First-principles data

According to SevenNet-0 (machine-learned potential), a Ga substitutional on Si (next to 1 Hf, 5 Si, 1 Ta and 3 V) in HfTaVSi6 in P2, No. 3 (1 in 24) has a ΔE_sub of 0.3 eV. At the r2SCAN+SOC level, Ta substituting for Zr (6-fold site) in Sc2Zr3C4 in C2/m (1 in 9) shows a ΔE_sub of 0.0 eV. According to MACE-MPA-0 (machine-learned potential), a Ru substitutional on Co in Ti2CoGa in P4/mmm, No. 123 (1 in 8) has a ΔE_sub of -0.4 eV. According to optB88-vdW, a Pb substitutional on Sb (site 2 of 3) in La2Pd3AuSb4 in C222, No. 21 (1 in 12) (remark: doubtful: it includes the strain energy of another functional's geometry) has a ΔE_sub of 0.5 eV. According to HSE06 hybrid DFT, a Mo substitutional on Hf in HfTi5C3 in C2/m, No. 12 (1 in 4) (remark: doubtful: it includes the strain energy of another functional's geometry) has a ΔE_sub of 0.0 eV. At the HSE06 hybrid DFT level, Sb substituting for As in Zr5Pb3As in P63/mcm (1 in 4) shows a ΔE_sub of 1.6 eV. At the MS-PBEl level, a Cr substitutional on vanadium in WVS4 in P-3m1, No. 164 (1 in 6) (remark: doubtful: it includes the strain energy of another functional's geometry) shows a ΔE_sub of 1.1 eV. At the r2SCAN meta-GGA level, a Zn substitutional on Cu (site 2 of 2) in Rb2Cu2TiTe4 in C222, No. 21 (1 in 8) shows a ΔE_sub of 0.3 eV. According to DFT (PBEsol), Ti substituting for Zr (13-fold site) in Zr6RuBi2 in P31m (1 in 18) has a ΔE_sub of 0.6 eV. According to DFT (PBEsol), an In substitutional on Cd in Ag2CdSnSe4 in Pm, No. 6 (1 in 4) has a ΔE_sub of -0.4 eV. At the DFT-LDA level, a P substitutional on N in Sc3N2 in P-3m1, No. 164 (1 in 14) (remark: doubtful: it includes the strain energy of another functional's geometry) shows a ΔE_sub of 3.1 eV. At the DFT (PBEsol) level, an As substitutional on Te in stannite-type Cu2CdGeTe4 (1 in 16) shows a ΔE_sub of 0.5 eV.